Simulation summary

bare Pd(111), surface Pd atom (bonded to 9 Pd, and to Cl of the adsorbate; level with the adsorbate-free surface's top heavy atom; one of 4 alike) beside reacted SiCl4 (split into Cl3Si (on Pd) and Cl (on Pd)), coverage 0.95 per nm² / RPBE ΔSCF on r2SCAN+rVV10 geometries (remark: its lab check passed, but had no case like this; other products may be lower) / core-level Pd 3d5/2 binding energy (from the Fermi level, calibrated to one measured line) 334.99 eV / core-level Pd 3d5/2 binding-energy shift (relative to the substrate's own line) -0.09 eV